C2 S4 Zn1 (P2$_1$/c, No. 14), [001] axis strained uniaxially by -1.5% / r2SCAN+rVV10 (remark: doubtful: the gap is so narrow that the bands may be crossed or inverted) / theoretical min. direct gap 0.195 eV
ordered InGa$_{0.5}$Al$_{0.5}$O$_3$ (R3, No. 146), +0.5% (11-20) biaxial strain / MACE-MPA-0 (machine-learned potential) / E$_{strain}$ 0.499 meV/atom / direction-averaged in-plane stress σ$_{ip}$ (positive for tension) 1.421 GPa
ordered Ga$_{0.5}$Al$_{0.5}$N (Cm, No. 8), [010] axis strained uniaxially by +1% / LDA / theoretical min. direct gap 3.082 eV
dolomite-type SrB2SnO6 (R-3), +1% biaxial strain in the (0001) plane / HSE06@PBE / theoretical energy gap 5.30 eV
Co1 Cu7 In4 (P-3m1, No. 164) / AM05 / mean atomic volume 14.3 Å³/atom
Br3 P1 Sc2 (P4/mmm, No. 123) / BLYP / formation energy per atom -1.52 eV/atom
ordered Cd$_{0.5}$Hg$_{0.5}$Se (R3m, No. 160) / HSE06 / theoretical energy gap 0.58 eV
Ca1 Cl5 Cr1 (C2/c, No. 15), alternating spin-up and spin-down (001) planes / PBEsol / maximum site-projected spin moment 2.645 μB / energy referenced to the state obtained from a ferromagnetic (FM) initial guess 8.02 meV per Cr atom
I1 Sb1 Zn2 (P-6m2, No. 187), 0.5 GPa / PBEsol / unit-cell edge length a 4.043 Å / c-axis length 6.830 Å / crystallographic density D$_x$ 6.518 g cm⁻³ / mean nearest-neighbor separation 2.816 Å / average Sb-site bond length (6 nearest neighbors) 2.731 Å
SnS2O6 (Pa-3) / LDA (remark: doubtful: it includes the strain energy of another functional's geometry) / formation energy per atom -1.62 eV/atom
Hf1 Li1 O6 Y1 Zr1 (I-4, No. 82) / RPBE / conduction-band effective mass 1.26 m0
CdTeMoO6, sheet / PBEsol / ionisation energy 8.02 eV
GaAlSb2 (R3m), -1.2% biaxial strain in the (0001) plane / PBEsol / lowest zone-centre optic mode frequency (negative when imaginary) 43.81 cm^-1
Al2 Cu1 Ni1 (P4/mmm, No. 123), [001] axis strained uniaxially by +1% / PBEsol / lowest zone-centre optic mode frequency (negative when imaginary) 150.5 cm^-1
Mg2 O3 Zn1 (P-3m1, No. 164), +2% (0001) biaxial strain / r2SCAN (remark: doubtful) / directional harmonic mean hole mass ⟨1/m$_h$*⟩⁻¹ 2.968 m0
Ag1 As1 Cl1 In1 (R3m, No. 160) / MACE-MPA-0 (machine-learned potential) / shear modulus (VRH average) 11.08 GPa / Young's modulus (Voigt–Reuss–Hill average) 30.12 GPa / elastic constant C$_{11}$ 55.27 GPa / elastic constant C$_{12}$ 25.86 GPa / elastic constant C$_{13}$ 23.90 GPa / elastic constant C$_{33}$ 63.87 GPa